PbBaAsI (Pmm2)
functional: GGA-PBE
formation energy per atom: -0.7 eV per atom

AgLuK2I6 (Fm-3m)
functional: vdW-DF2
remark: doubtful: it includes the strain energy of another functional's geometry
formation energy per atom: -1.6 eV per atom

Ga2AlYN4 (Cm)
functional: PET-OMAD-S (machine-learned potential)
formation energy per atom: -0.8 eV per atom

Zr2HfCN2 (C2), C2 site ordering, fraction of unlike pairs = 50%
functional: DFT-LDA
remark: doubtful: it includes the strain energy of another functional's geometry
formation energy per atom: -2.0 eV per atom

Ge3Sn (P3m1)
functional: GGA-PBEsol
formation energy per atom: 0.1 eV per atom

HgPbSSe (Pmm2)
functional: r²SCAN
formation energy per atom: -0.3 eV per atom

cubic ZrO2 (Fm-3m)
functional: GGA-PBEsol
formation energy per atom: -3.6 eV per atom
measured: ZrO2 (phase not stated): formation enthalpy -1101 kJ/mol, or -3.804 eV/atom (298 K)

SnSiO4 (P-42_1m)
functional: SevenNet-0 (machine-learned potential)
formation energy per atom: -2.1 eV per atom

MoFeNi2 (P4/mmm)
functional: PET-OMat-S (machine-learned potential)
formation energy per atom: 0.0 eV per atom

WTiO4 (Cmmm)
functional: GGA-PBEsol
remark: doubtful: it includes the strain energy of another functional's geometry
formation energy per atom: -2.5 eV per atom

γ-Ca2SiO4 (Pnma)
functional: r²SCAN+rVV10
remark: doubtful: it includes the strain energy of another functional's geometry
formation energy per atom: -3.4 eV per atom
measured: formation enthalpy -553.6 kcal/mol, or -3.429 eV/atom (γ, 298 K)

MgTl2NiF7 (Imma)
functional: PBE+U
formation energy per atom: -2.6 eV per atom

WTiCP (R3m)
functional: r²SCAN
formation energy per atom: -0.6 eV per atom

Ni5CuF12 (Cmmm)
functional: PBE+U
formation energy per atom: -2.2 eV per atom

NaSn2 (I4/mmm)
functional: GGA-PBEsol
formation energy per atom: -0.1 eV per atom
measured: NaSn2 (phase not stated): formation enthalpy -20 kcal/mol (298 K)

HfTi3Si3Ge (Pm)
functional: r²SCAN+SOC
remark: doubtful: it includes the strain energy of another functional's geometry
formation energy per atom: -0.7 eV per atom

NiHfSi2 (Pmm2)
functional: GGA-PBEsol
formation energy per atom: -0.5 eV per atom

Ni2GeSi (P21/m)
functional: optB88-vdW
remark: doubtful: it includes the strain energy of another functional's geometry
formation energy per atom: -0.4 eV per atom

Zn3MgTe4 (P6_3mc)
functional: DFT-LDA
remark: doubtful: it includes the strain energy of another functional's geometry
formation energy per atom: -0.4 eV per atom

VKOSe (Pmm2)
functional: GGA-PBEsol
formation energy per atom: -1.3 eV per atom

CoV2 (Fm-3m)
functional: GGA-PBEsol
formation energy per atom: 0.4 eV per atom

GaIn2Cu3Se6 (P-4m2)
functional: GGA-PBE
remark: doubtful: it includes the strain energy of another functional's geometry
formation energy per atom: -0.4 eV per atom

MoWSe2Te2 (P-6m2)
functional: r²SCAN
remark: doubtful: it includes the strain energy of another functional's geometry
formation energy per atom: -0.4 eV per atom

W3Hf2N5 (R-3m)
functional: r²SCAN
remark: doubtful: it includes the strain energy of another functional's geometry
formation energy per atom: -0.7 eV per atom